NbN on 1.8 nm HfO2 and 1 nm SiO2, cap plane with 1 Sr, oxygen plane with 3 N, second plane with 2 vacant
functional: GGA-PBEsol
ideal work of adhesion: 5.99 J/m2

type-A epitaxial NiSi2 on 3 × 10²⁰ cm⁻³ doped Si with 1/3 phosphorus occupancy in plane 0
functional: GGA-PBEsol
ideal work of adhesion: 2.54 J/m2

TiN/2.1 nm HfO2/0.5 nm SiO2 (O plane: 2 N, contact plane: 4 Hf, 2nd-plane vacancies: 2)
functional: PBEsol rigid separation
ideal work of adhesion: 6.13 J/m2

TaC/HfO2 (2.5 nm)/SiO2 (0.5 nm) with 3 N in the oxygen plane and 2 Hf in the contact plane
functional: PBEsol rigid separation
ideal work of adhesion: 7.32 J/m2

WC deposited on a bilayer of 1.8-nm-thick HfO2 atop 0.5-nm-thick SiO2, with 2 Y incorporated in the capping plane
functional: GGA-PBE
ideal work of adhesion: 4.88 J/m2

CoSi2 on Si, type B, 1/3 B in plane 2, doped to 1.5 × 10²⁰ cm⁻³
functional: PBE
ideal work of adhesion: 2.65 J/m2
depth at which the Fermi level lies in the slab's own bands: 0.071 eV
log₁₀(n-type contact resistivity ρc): -7.84 Ω cm²
log10 of the p-type specific contact resistivity: -9.00 Ω cm²

TiC on 2.2 nm HfO2 and 0.4 nm SiO2, oxygen plane with 3 vacant, contact plane with 4 vacant, second plane with 1 N and 2 O
functional: GGA-PBE
ideal work of adhesion: 9.03 J/m2